Computed values

| Crystal | Space group | Method | Result |
|---|---|---|---|
| ZrTaSi | Pnma | r2SCAN | states at the Fermi level per eV per atom of its element (Zr 4d) 0.61; states at the Fermi level per eV per atom of its element (Ta 5d) 0.73; states at the Fermi level per eV per atom of its element (Si 3p) 0.13 |
| CaYPd₅Ge₂ | P4/mmm | r2SCAN | states at the Fermi level per eV per atom of its element (Ca 3d) 0.20; states at the Fermi level per eV per atom of its element (Y 4d) 0.91; states at the Fermi level per eV per atom of its element (Pd 4d) 0.30; states at the Fermi level per eV per atom of its element (Ge 4s) 0.038; states at the Fermi level per eV per atom of its element (Ge 4p) 0.58 |
| Zr₈C₂O | C2/m | r2SCAN | states at the Fermi level per eV per atom of its element (Zr 4d) 0.53; states at the Fermi level per eV per atom of its element (C 2p) 0.088; states at the Fermi level per eV per atom of its element (O 2p) 0.039 |
| SrNi2GeN | Cmcm | r2SCAN | states at the Fermi level per eV per atom of its element (Sr 4d) 0.20; states at the Fermi level per eV per atom of its element (Ni 3d) 0.62; states at the Fermi level per eV per atom of its element (Ge 4s) 0.041; states at the Fermi level per eV per atom of its element (Ge 4p) 0.34; states at the Fermi level per eV per atom of its element (N 2p) 0.47 |
| La₃RuSi₂ | Pnma | r2SCAN | states at the Fermi level per eV per atom of its element (La 5d) 0.55; states at the Fermi level per eV per atom of its element (La 4f) 0.078; states at the Fermi level per eV per atom of its element (Ru 4d) 0.82; states at the Fermi level per eV per atom of its element (Si 3p) 0.50 |
| Y₆PdTe₅ | C2/m | r2SCAN+rVV10 | states at the Fermi level per eV per atom of its element (Pd 4d) 0.077; states at the Fermi level per eV per atom of its element (Y 4d) 0.49; states at the Fermi level per eV per atom of its element (Te 5s) 0.003; states at the Fermi level per eV per atom of its element (Te 5p) 0.058 |
| La₂Mg₄CoIr | Amm2 | r2SCAN | states at the Fermi level per eV per atom of its element (La 5d) 0.82; states at the Fermi level per eV per atom of its element (La 4f) 0.10; states at the Fermi level per eV per atom of its element (Co 3d) 0.54; states at the Fermi level per eV per atom of its element (Ir 5d) 0.34 |
| La₂Ni₃RhGe₄ | P4̄m2 | r2SCAN | states at the Fermi level per eV per atom of its element (La 5d) 0.63; states at the Fermi level per eV per atom of its element (La 4f) 0.074; states at the Fermi level per eV per atom of its element (Ni 3d) 0.48; states at the Fermi level per eV per atom of its element (Rh 4d) 0.67; states at the Fermi level per eV per atom of its element (Ge 4s) 0.036; states at the Fermi level per eV per atom of its element (Ge 4p) 0.34 |